Computed values

[CHGNet 0.3.0 (machine-learned potential)] PtNiGeSi [Pmn21], -1.6% uniaxial strain along [001]: strain energy per atom = 0.836 meV per atom, stress along the uniaxial loading direction (positive for tension) = -1.010 GPa
[GFN1-xTB (tight binding)] ordered Si₀.₅Ge₀.₅ [Pmma], -1% biaxial strain in the (010) plane: strain energy per atom = 2.158 meV per atom, ⟨σ∥⟩ (tension positive) = -1.485 GPa
[SevenNet-0 (machine-learned potential)] ScInSiGeO₇ [P1], +2.4% biaxial strain in the (001) plane: strain energy per atom = 8.417 meV per atom, ⟨σ∥⟩ (tension positive) = 4.332 GPa
[PBE+D3(BJ)] Bi2Sb4SeTe8 [Cm], +3% biaxial strain in the (100) plane: strain energy per atom = 8.463 meV per atom, ⟨σ∥⟩ (tension positive) = 1.315 GPa
[DFT-PBEsol] Si3C2Ge [Imm2], -4.5% biaxial strain in the (001) plane, other dimensions held (remark: doubtful): strain energy per atom = 66.96 meV per atom
[DFT-PBE] HfSeO, sheet, +1% biaxial strain in its plane: strain energy per atom = 3.179 meV per atom, mean in-plane 2D stress (positive = tensile) = 1.462 N/m
[Stillinger-Weber (force field)] HgZnSTe [P3m1], +0.75% biaxial strain in the (0001) plane: strain energy per atom = 0.988 meV per atom, ⟨σ∥⟩ (tension positive) = 0.774 GPa
[MACE-MPA-0 (machine-learned potential)] Hf₂Ta₃V₂C₇ [R3m], -1.2% biaxial strain in the (0001) plane: strain energy per atom = 6.243 meV per atom, ⟨σ∥⟩ (tension positive) = -7.734 GPa
[SevenNet-0 (machine-learned potential)] CdCrSe2 [R3m], -2% uniaxial strain along [11-20]: strain energy per atom = 0.789 meV per atom, stress along the uniaxial loading direction (positive for tension) = -0.491 GPa
[DFT-PBEsol] ordered Sn₀.₅Si₀.₅O₂ [C2], +0.75% uniaxial strain along [010]: strain energy per atom = 0.057 meV per atom, stress along the uniaxial loading direction (positive for tension) = 0.197 GPa
[GFN1-xTB (tight binding)] Ga₅AlP₆ [Cm], -2% uniaxial strain along [010]: strain energy per atom = 2.964 meV per atom, stress along the uniaxial loading direction (positive for tension) = -2.175 GPa
[PET-MAD-S 1.6 (machine-learned potential)] TiSnS4, sheet, +2.4% biaxial strain in its plane: strain energy per atom = 11.72 meV per atom, mean in-plane 2D stress (positive = tensile) = 2.046 N/m
[PET-OMat-S (machine-learned potential)] HfWMo2N4 [P2/m], +4.5% shear strain between [010] and [100]: strain energy per atom = 9.466 meV per atom, shear component of the stress tensor = 6.501 GPa
[SevenNet-l3i5 (machine-learned potential)] ordered CuCoAs₀.₅Sb₀.₅ [P4mm], +0.75% uniaxial strain along [110]: strain energy per atom = 0.173 meV per atom, stress along the uniaxial loading direction (positive for tension) = 0.506 GPa
[PET-OMat-S (machine-learned potential)] DyPtBi [F4̄3m], -1.5% biaxial strain in the (001) plane: strain energy per atom = 5.514 meV per atom, ⟨σ∥⟩ (tension positive) = -2.378 GPa
[revPBE] ordered Al₀.₅Ga₀.₅VSe₄ [C2], +1.5% biaxial strain in the (001) plane (remark: doubtful: it includes the strain energy of another functional's geometry): strain energy per atom = -9.050 meV per atom
[PET-OMAD-S+D3(BJ) (machine-learned potential)] ideal beta-cristobalite SiO₂, +0.5% biaxial strain in the (111) plane: strain energy per atom = 0.729 meV per atom, ⟨σ∥⟩ (tension positive) = 1.362 GPa
[DFT-PBEsol] ScCuSTe [Pmm2], -3% uniaxial strain along [001]: strain energy per atom = 3.391 meV per atom, stress along the uniaxial loading direction (positive for tension) = -1.712 GPa
[DFT-PBEsol] MnTiO₃-I, -1.5% biaxial strain in the (0001) plane (remark: doubtful): strain energy per atom = 5.313 meV per atom
[rigid-ion Morse (force field)] ZrTiO4 [I-4m2], +2% biaxial strain in the (001) plane: strain energy per atom = 12.58 meV per atom, ⟨σ∥⟩ (tension positive) = 7.619 GPa
[DFT-PBE] TlInN₂ [P3m1], +1% biaxial strain in the (10-10) plane: strain energy per atom = 1.810 meV per atom, ⟨σ∥⟩ (tension positive) = 1.633 GPa
[DFT-PBEsol] WO₃ [P4/nmm], +2% uniaxial strain along [110]: strain energy per atom = 8.511 meV per atom, stress along the uniaxial loading direction (positive for tension) = 9.970 GPa
[PET-OMat-S (machine-learned potential)] TiSiO₄ [Cmmm], -1% biaxial strain in the (001) plane: strain energy per atom = 2.548 meV per atom, ⟨σ∥⟩ (tension positive) = -4.376 GPa
[DFT-r2SCAN] ordered Hf₀.₅Zr₀.₂₅Ti₀.₂₅O₂ [C222], +1.6% uniaxial strain along [001]: strain energy per atom = 1.445 meV per atom, stress along the uniaxial loading direction (positive for tension) = 2.262 GPa